DFT results

r²SCAN predicts that an ordered alloy with Ca on 1 of 8 Al sites in AlN in P63mc (wurtzite structure, neutral Al7CaN8 cell of symmetry Cm, in tension along [0001], other stresses relaxed) (remark: the cell distorts with no load, and only one orientation of that was followed) has a strain energy (at 1% tensile strain) of 1.0 meV/atom, a strain energy (at 2.5% tensile strain) of 6.4 meV/atom, a strain energy (at 5% tensile strain) of 25.4 meV/atom, a strain energy (at 7.5% tensile strain) of 56.4 meV/atom, a strain energy (at 10% tensile strain) of 97.9 meV/atom and a strain energy (at 11.7% tensile strain) of 130.8 meV/atom.
r²SCAN gives ZrO₂ in No. 137 (tetragonal structure, in shear on (010) along [100], other stresses relaxed) (remark: past the first instability in r2SCAN) a strain energy (at 22.8% shear strain) of 272.6 meV/atom and a strain energy (at 24.5% shear strain) of 304.9 meV/atom.
r²SCAN gives Ta in Im-3m (in compression along [110], other stresses relaxed) a strain energy (at 11.2% compressive strain) of 106.4 meV/atom, a strain energy (at 12% compressive strain) of 120.1 meV/atom, a strain energy (at 12.5% compressive strain) of 127.9 meV/atom, a strain energy (at 13% compressive strain) of 135.6 meV/atom and a strain energy (at 14% compressive strain) of 149.6 meV/atom.
r²SCAN predicts that Ru in P63/mmc (in shear on (10-10) along [0001], other stresses relaxed) has a strain energy (at 1.4% shear strain) of 1.6 meV/atom, a strain energy (at 3.5% shear strain) of 10.2 meV/atom, a strain energy (at 7% shear strain) of 39.8 meV/atom, a strain energy (at 10.5% shear strain) of 84.9 meV/atom, a strain energy (at 12.2% shear strain) of 111.1 meV/atom and a strain energy (at 14% shear strain) of 138.5 meV/atom.
r²SCAN gives GaP in No. 216 (tensile loading in the [100] direction, uniaxial stress state) a strain energy (at 1% tensile strain) of 0.7 meV/atom, a strain energy (at 2.5% tensile strain) of 4.2 meV/atom, a strain energy (at 5% tensile strain) of 17.1 meV/atom, a strain energy (at 7.5% tensile strain) of 38.8 meV/atom, a strain energy (at 10% tensile strain) of 69.2 meV/atom and a strain energy (at 12.5% tensile strain) of 108.0 meV/atom.
r²SCAN gives SiO2 in P3121 (α-quartz structure, in hydrostatic tension) (remark: the structure may change to another form before the highest stress) a strain energy (at 4% mean linear strain) of 19.3 meV/atom, a strain energy (at 4.2% mean linear strain) of 22.8 meV/atom, a strain energy (at 4.5% mean linear strain) of 26.9 meV/atom, a strain energy (at 5% mean linear strain) of 37.0 meV/atom, a strain energy (at 6% mean linear strain) of 64.1 meV/atom and a strain energy (at 8% mean linear strain) of 144.6 meV/atom.
r²SCAN predicts that an ordered alloy with Si on 1 of 2 Ge sites in Ge in Fd-3m (neutral GeSi cell of symmetry F-43m, in tension along [111], other stresses relaxed) has a strain energy (at 1% tensile strain) of 1.2 meV/atom, a strain energy (at 2.5% tensile strain) of 7.1 meV/atom, a strain energy (at 5% tensile strain) of 27.8 meV/atom, a strain energy (at 7.5% tensile strain) of 60.1 meV/atom, a strain energy (at 10% tensile strain) of 102.4 meV/atom and a strain energy (at 12.5% tensile strain) of 152.4 meV/atom.
r²SCAN gives Ru₂Al₃ in No. 139 (Os₂Al₃-type crystal, [001] tensile test, cell otherwise free to relax) a strain energy (at 15% tensile strain) of 136.9 meV/atom, a strain energy (at 16.2% tensile strain) of 152.7 meV/atom, a strain energy (at 17.5% tensile strain) of 171.4 meV/atom and a strain energy (at 20% tensile strain) of 204.8 meV/atom.
r²SCAN predicts that LiNbO₃ in No. 161 (LiNbO₃-type crystal, [1-100] shear loading on (0001), cell otherwise free to relax) has a strain energy (at 15% shear strain) of 37.4 meV/atom, a strain energy (at 15.8% shear strain) of 40.5 meV/atom, a strain energy (at 16.6% shear strain) of 44.0 meV/atom and a strain energy (at 17.5% shear strain) of 47.3 meV/atom.
r²SCAN predicts that C in Fd-3m (in shear on (110) along [001], other stresses relaxed) has a strain energy (at 1.4% shear strain) of 2.0 meV/atom, a strain energy (at 3.5% shear strain) of 12.7 meV/atom, a strain energy (at 7% shear strain) of 50.3 meV/atom, a strain energy (at 10.5% shear strain) of 111.7 meV/atom, a strain energy (at 14% shear strain) of 194.6 meV/atom and a strain energy (at 17.5% shear strain) of 293.8 meV/atom.
r²SCAN predicts that CaF₂ in No. 225 (fluorite structure, (001)[100] shear, other stress components relaxed) has a strain energy (at 1.4% shear strain) of 0.3 meV/atom, a strain energy (at 3.5% shear strain) of 1.8 meV/atom, a strain energy (at 7% shear strain) of 7.2 meV/atom, a strain energy (at 10.5% shear strain) of 16.3 meV/atom, a strain energy (at 14% shear strain) of 29.0 meV/atom and a strain energy (at 17.5% shear strain) of 45.2 meV/atom.
r²SCAN predicts that MoSi₂ in No. 139 (C11b-type, [110] compression, transverse and shear stresses relaxed) (remark: past the first instability in r2SCAN) has a strain energy (at 16% compressive strain) of 636.7 meV/atom, a strain energy (at 18% compressive strain) of 810.2 meV/atom, a strain energy (at 19% compressive strain) of 898.9 meV/atom and a strain energy (at 20% compressive strain) of 984.4 meV/atom.
r²SCAN gives Al₂O₃ in No. 167 (α-Al2O3 structure type, biaxial tension, εxx = εyy, σzz = 0, z ⊥ (0001)) a strain energy (at 0.8% biaxial strain) of 2.0 meV/atom, a strain energy (at 2% biaxial strain) of 12.4 meV/atom, a strain energy (at 4% biaxial strain) of 47.9 meV/atom, a strain energy (at 6% biaxial strain) of 103.7 meV/atom, a strain energy (at 8% biaxial strain) of 177.5 meV/atom and a strain energy (at 10% biaxial strain) of 266.8 meV/atom.
r²SCAN gives TiSi₂ in No. 70 (C54 structure, axes b < a < c, in compression along [010], other stresses relaxed) (remark: past the first instability in r2SCAN) a strain energy (at 14% compressive strain) of 352.2 meV/atom, a strain energy (at 14.6% compressive strain) of 383.9 meV/atom, a strain energy (at 15.3% compressive strain) of 421.7 meV/atom, a strain energy (at 15.6% compressive strain) of 440.6 meV/atom and a strain energy (at 16% compressive strain) of 459.2 meV/atom.
r²SCAN predicts that GaN in No. 186 (wurtzite-type, compressed along [10-10] with transverse and shear stresses relaxed to zero) has a strain energy (at 12% compressive strain) of 154.5 meV/atom, a strain energy (at 14% compressive strain) of 206.9 meV/atom, a strain energy (at 16% compressive strain) of 264.0 meV/atom and a strain energy (at 17% compressive strain) of 292.3 meV/atom.
r²SCAN predicts that Ir in Fm-3m (in biaxial tension in (100), equal strains in the plane, free along its normal) (remark: past the first instability in r2SCAN) has a strain energy (at 14% biaxial strain) of 698.8 meV/atom.
r²SCAN gives an ordered alloy with Ga on 1 of 16 Si sites in Si in Fd-3m (neutral Si15Ga cell of symmetry F-43m, in shear on (111) along [11-2], other stresses relaxed) a strain energy (at 1.4% shear strain) of 0.5 meV/atom, a strain energy (at 3.5% shear strain) of 3.2 meV/atom, a strain energy (at 7% shear strain) of 12.8 meV/atom, a strain energy (at 10.5% shear strain) of 29.2 meV/atom, a strain energy (at 14% shear strain) of 51.9 meV/atom and a strain energy (at 17.5% shear strain) of 80.3 meV/atom.
r²SCAN gives TiN in Fm-3m (in shear on (001) along [100], other stresses relaxed) a strain energy (at 1.4% shear strain) of 1.1 meV/atom, a strain energy (at 3.5% shear strain) of 6.6 meV/atom, a strain energy (at 7% shear strain) of 26.1 meV/atom, a strain energy (at 10.5% shear strain) of 58.1 meV/atom, a strain energy (at 14% shear strain) of 102.2 meV/atom and a strain energy (at 17.5% shear strain) of 157.9 meV/atom.
r²SCAN gives Ag in Fm-3m (in tension along [110], other stresses relaxed) a strain energy (at 1% tensile strain) of 0.4 meV/atom, a strain energy (at 2.5% tensile strain) of 2.2 meV/atom, a strain energy (at 5% tensile strain) of 7.6 meV/atom, a strain energy (at 6.2% tensile strain) of 10.9 meV/atom, a strain energy (at 6.9% tensile strain) of 12.6 meV/atom and a strain energy (at 7.5% tensile strain) of 14.3 meV/atom.
r²SCAN gives Al₃Sc in No. 221 (L1_2 structure, uniaxial tension along [111], all other stress components relaxed) a strain energy (at 1% tensile strain) of 1.0 meV/atom, a strain energy (at 2.5% tensile strain) of 6.2 meV/atom, a strain energy (at 5% tensile strain) of 23.0 meV/atom, a strain energy (at 7.5% tensile strain) of 48.0 meV/atom, a strain energy (at 10% tensile strain) of 79.5 meV/atom and a strain energy (at 12.5% tensile strain) of 116.2 meV/atom.
r²SCAN gives WSi2 in I4/mmm (C11b structure, in tension along [101], other stresses relaxed) (remark: past the first instability in r2SCAN) a strain energy (at 12.5% tensile strain) of 245.4 meV/atom, a strain energy (at 15% tensile strain) of 323.5 meV/atom and a strain energy (at 17.5% tensile strain) of 400.6 meV/atom.
r²SCAN gives SiC in No. 186 (4H structure, uniaxial strain ⊥ (11-20), zero transverse strain) a strain energy (at 18% tensile strain) of 386.6 meV/atom, a strain energy (at 21% tensile strain) of 494.5 meV/atom, a strain energy (at 24% tensile strain) of 606.3 meV/atom, a strain energy (at 27% tensile strain) of 720.2 meV/atom, a strain energy (at 30% tensile strain) of 834.0 meV/atom and a strain energy (at 33% tensile strain) of 946.3 meV/atom.
r²SCAN gives RuAl in No. 221 ((100) equi-biaxial tensile straining with free Poisson relaxation perpendicular to the plane) (remark: run without spin, though a magnetic state lies lower at the highest stress) a strain energy (at 0.8% biaxial strain) of 1.8 meV/atom, a strain energy (at 2% biaxial strain) of 11.2 meV/atom, a strain energy (at 4% biaxial strain) of 43.7 meV/atom, a strain energy (at 6% biaxial strain) of 96.1 meV/atom, a strain energy (at 8% biaxial strain) of 166.4 meV/atom and a strain energy (at 10% biaxial strain) of 252.4 meV/atom.
r²SCAN predicts that W in No. 229 (under (110)[1-11] shear, all other stress components relaxed) has a strain energy (at 21% shear strain) of 275.9 meV/atom.